1. RuCoNi2Al4 in Amm2, no. 38: PET-OMat-S (machine-learned potential) average volume per atom 12 Å^3/atom
2. Mn4Rh4CoIr3Si4 in P-43m, no. 215: LDA DOS within ~0.4 eV of E_F 0.693 states/eV per atom, spin polarisation in the vicinity of the Fermi level -21.73 %, maximum atom-resolved spin moment 3.392 Bohr magnetons
3. Ba2Pd6SiAs in R-3m: r2SCAN compression modulus 94 GPa
4. Al4N2PSb in Cm, no. 8, on the lattice of Ga4N2PSb: r²SCAN+rVV10 DOS within ~0.2 eV of E_F 0.220 states/eV per atom
5. C6F4I2 in P2_1/c, no. 14, +1% biaxial strain in the (001) plane: PET-MAD-S 1.6+D3(BJ) (machine-learned potential) E(ε) − E(0) 0.136 meV atom⁻¹, half-trace of the in-plane stress tensor (compression negative) 0.098 GPa
6. FePdAl2 in P4/mmm, no. 123: r2SCAN DOS within ~0.2 eV of E_F 0.223 states/eV per atom, ⟨v_F⟩ 5.994 10⁵ m/s, isotropic shear modulus μ (Hill approximation) 108.5 GPa, Young's modulus (Voigt–Reuss–Hill average) 272.2 GPa, elastic constant C11 306.1 GPa, elastic constant C12 131.2 GPa
7. Hg5ZnS2Te4 in P3m1, no. 156: PET-MAD-S 1.6 (machine-learned potential) average volume per atom 31 Å^3/atom
8. Ti4TaCrB4 in P3m1, no. 156, on the lattice of Ti4TaCrC4: PBEsol magnetic moment per atom 0.1 μB/atom